Computed values

Calculations on phosphorus impurity at the CSL Σ9 (114)[1-10] symmetric tilt boundary in fcc rhodium (one impurity atom per 1.23 nm²) with RPBE (remark: the same calculation in r2SCAN missed its lab check) yield a ΔE_seg for the most stable segregation site, bulk Rh substitutional reference (negative = attractive) of -0.89 eV.

Calculations on Ta segregant at the O-terminated Rh(111)/SiO2(0001) coincidence interface (SiO2 as α-quartz) (solute occupying the most compressed Rh site, one per 0.81 nm², surface cells matched 13:4, rotated by 13.9°, SiO2 strained -1.5% and -1.5%) with DFT (r2SCAN) (remark: not checked against measurements; an idealized interface, with no sites tried inside the SiO2) yield a ΔE_seg (bulk Rh substitutional reference, negative = exothermic segregation) of -1.88 eV.

With DFT-PBEsol, we obtain for P at the coincidence interface of Rh(111) with Ti-terminated TiN(111) (one solute atom per 1.00 nm², matched at 16:13 surface cells, rotated by 13.9°, TiN strained by -0.4% and -0.4%) (remark: not checked against measurements; an idealized interface, with no sites tried inside the TiN) a ΔE_seg for the most stable segregation site, bulk Rh substitutional reference (negative = attractive) of -0.65 eV.

With DFT (r2SCAN), we obtain for interfacial Ti in the Rh(111)/Ta-TaN(0001) coincidence interface (Ta-terminated TaN, WC structure type) (solute occupying the most compressed Rh site, one per 1.00 nm², surface cells matched 16:13, rotated by 13.9°, TaN strained 1.5% and 1.5%) (remark: not checked against measurements; an idealized interface, with no sites tried inside the TaN) a ΔE_seg (bulk Rh substitutional reference, negative = exothermic segregation) of 0.29 eV.